| Crystal | System | Functional | Remark | ΔE_mix vs. isostructural 2D SnO and 2D CuO [meV/atom] |
|---|---|---|---|---|
| CuSn3O4 | 2D sheet | PBE+D3 | doubtful: it includes the strain energy of another functional's geometry | -0.821 |